Simulation summary

[HSE06] Ca5Mg4Y (P4/mmm), (101) surface, 7.6 Å film: computed bandgap = 0.00 eV
[r2SCAN+D4] sodium aurate (NaAuO2) (Cmcm, orthorhombic), (100) face, 3.6 Å thick film: computed bandgap = 2.02 eV
[HSE06] (001)-oriented InO4Ru surface (P2/c, monoclinic), 10.4 Å thick film (remark: not the ground state): computed bandgap = 1.68 eV
[HISS+SOC] (100)-oriented O6ScTaZr surface (P42nm, tetragonal), 7.2 Å thick film: computed bandgap = 5.86 eV
[HSE06] In2O5Sr2, (100)-oriented slab, thickness t ≈ 14 Å (ordered-cell indices), Ba substitution at the outermost Sr sites: computed bandgap = 2.66 eV
[HISS] (101)-oriented tetragonal scheelite bismuth vanadium tetraoxide surface (I41/a, tetragonal), 4.7 Å thick film: computed bandgap = 5.11 eV
[HSE06] La5SiTe4 (I4/m), (110) surface, 14.2 Å film: computed bandgap = 0.00 eV
[HISS] PbGe2Br6 (C2/m), sheet, 3 layers: computed bandgap = 3.40 eV
[r2SCAN] CSiW2 (Pmm2, orthorhombic): computed bandgap = 0.00 eV
[HSE06] IrN3Sr3 (P63/m, hexagonal): computed bandgap = 0.00 eV
[PBEsol] CoNi2PtSi2 (P4mm, tetragonal): computed bandgap = 0.00 eV
[v2-sregTM] ZrRuCoGa (F-43m), (110) surface, 10.8 Å film: computed bandgap = 0.00 eV
[HSE06] Rb3RhH6 (Fm-3m): computed bandgap = 4.53 eV
[HSE06] (100)-oriented SnZr2 surface (Pnma, orthorhombic), 8.9 Å thick film: computed bandgap = 0.00 eV
[HSE06] (100)-oriented BiO3Sc surface (Pnma, orthorhombic), 5.8 Å thick film: computed bandgap = 3.41 eV
[PBEsol] (100)-oriented AsGa3NP surface (Imm2, orthorhombic), 5.5 Å thick film: computed bandgap = 0.00 eV